r2SCAN run on Ca2Ir3Ni (R-3m) finished: reflectance (λ = 450 nm) = 64 %, reflectance (λ = 550 nm) = 67 %, reflectance (λ = 633 nm) = 71 %, reflectance (λ = 650 nm) = 71 %
r2SCAN run on Ge3NiTb (Cmmm) finished: reflectance (λ = 450 nm) = 50 %, reflectance (λ = 550 nm) = 54 %, reflectance (λ = 633 nm) = 56 %, reflectance (λ = 650 nm) = 57 %
r2SCAN run on S3Zr2 (R-3) finished: reflectance (λ = 450 nm) = 23 %, reflectance (λ = 550 nm) = 15 %, reflectance (λ = 633 nm) = 35 %, reflectance (λ = 650 nm) = 39 %
r2SCAN run on Ga6Mg2Sn (Imm2) finished: reflectance (λ = 450 nm) = 73 %, reflectance (λ = 550 nm) = 74 %, reflectance (λ = 633 nm) = 75 %, reflectance (λ = 650 nm) = 75 %
r2SCAN run on LaNiSb (P6_3mc) finished: reflectance (λ = 450 nm) = 34 %, reflectance (λ = 550 nm) = 42 %, reflectance (λ = 633 nm) = 46 %, reflectance (λ = 650 nm) = 47 %
r2SCAN run on CaLa3Zn4 (P4/mmm) finished: reflectance (λ = 450 nm) = 65 %, reflectance (λ = 550 nm) = 62 %, reflectance (λ = 633 nm) = 60 %, reflectance (λ = 650 nm) = 60 %
r2SCAN run on LaNiRhSi2 (P4/nmm) finished: reflectance (λ = 450 nm) = 48 %, reflectance (λ = 550 nm) = 47 %, reflectance (λ = 633 nm) = 44 %, reflectance (λ = 650 nm) = 44 %
r2SCAN+rVV10 run on TlAuS2 (P4/mbm) finished: reflectance (λ = 450 nm) = 35 %, reflectance (λ = 550 nm) = 37 %, reflectance (λ = 633 nm) = 37 %, reflectance (λ = 650 nm) = 37 %
r2SCAN run on Al8CaPd4 (I4/mmm) finished: reflectance (λ = 450 nm) = 52 %, reflectance (λ = 550 nm) = 51 %, reflectance (λ = 633 nm) = 54 %, reflectance (λ = 650 nm) = 56 %
r2SCAN run on Ag8AuF6 (P-3) finished: reflectance (λ = 450 nm) = 18 %, reflectance (λ = 550 nm) = 21 %, reflectance (λ = 633 nm) = 18 %, reflectance (λ = 650 nm) = 18 %
r2SCAN run on In4Mg3Sn (C2/m) finished: reflectance (λ = 450 nm) = 86 %, reflectance (λ = 550 nm) = 86 %, reflectance (λ = 633 nm) = 86 %, reflectance (λ = 650 nm) = 86 %
r2SCAN run on C3Ga2Ti5 (R-3m) finished: reflectance (λ = 450 nm) = 48 %, reflectance (λ = 550 nm) = 49 %, reflectance (λ = 633 nm) = 53 %, reflectance (λ = 650 nm) = 53 %
r2SCAN run on Ti3Co2Pd (P4/mmm) finished: reflectance (λ = 450 nm) = 50 %, reflectance (λ = 550 nm) = 44 %, reflectance (λ = 633 nm) = 46 %, reflectance (λ = 650 nm) = 46 %
r2SCAN run on Ba2Al2Si3 (C2/m) finished: reflectance (λ = 450 nm) = 44 %, reflectance (λ = 550 nm) = 41 %, reflectance (λ = 633 nm) = 43 %, reflectance (λ = 650 nm) = 43 %
r2SCAN run on NbIr5 (Cmmm) finished: reflectance (λ = 450 nm) = 65 %, reflectance (λ = 550 nm) = 66 %, reflectance (λ = 633 nm) = 66 %, reflectance (λ = 650 nm) = 66 %
r2SCAN+rVV10 run on La10Sb3Te3 (P-62m) finished: reflectance (λ = 450 nm) = 32 %, reflectance (λ = 550 nm) = 27 %, reflectance (λ = 633 nm) = 43 %, reflectance (λ = 650 nm) = 46 %
r2SCAN run on Ca2Pt4Si3As (P-4m2) finished: reflectance (λ = 450 nm) = 50 %, reflectance (λ = 550 nm) = 56 %, reflectance (λ = 633 nm) = 64 %, reflectance (λ = 650 nm) = 65 %
r2SCAN+rVV10 run on Ca2AuSb (P4/mmm) finished: reflectance (λ = 450 nm) = 45 %, reflectance (λ = 550 nm) = 52 %, reflectance (λ = 633 nm) = 66 %, reflectance (λ = 650 nm) = 67 %
r2SCAN run on Hf2PdTa2 (I4/mmm) finished: reflectance (λ = 450 nm) = 55 %, reflectance (λ = 550 nm) = 57 %, reflectance (λ = 633 nm) = 55 %, reflectance (λ = 650 nm) = 55 %
r2SCAN run on Nb2Ni3Rh3 (Pmmm) finished: reflectance (λ = 450 nm) = 65 %, reflectance (λ = 550 nm) = 65 %, reflectance (λ = 633 nm) = 65 %, reflectance (λ = 650 nm) = 65 %
r2SCAN run on Ag3AuCa4 (Pmm2) finished: reflectance (λ = 450 nm) = 63 %, reflectance (λ = 550 nm) = 65 %, reflectance (λ = 633 nm) = 65 %, reflectance (λ = 650 nm) = 66 %
r2SCAN run on FrAu (Cmcm) finished: reflectance (λ = 450 nm) = 30 %, reflectance (λ = 550 nm) = 29 %, reflectance (λ = 633 nm) = 29 %, reflectance (λ = 650 nm) = 29 %
r2SCAN run on AlGa2Zr (P4/mmm) finished: reflectance (λ = 450 nm) = 56 %, reflectance (λ = 550 nm) = 49 %, reflectance (λ = 633 nm) = 56 %, reflectance (λ = 650 nm) = 57 %
r2SCAN run on Rh18Zn11B8 (P4/mbm) finished: reflectance (λ = 450 nm) = 47 %, reflectance (λ = 550 nm) = 49 %, reflectance (λ = 633 nm) = 51 %, reflectance (λ = 650 nm) = 52 %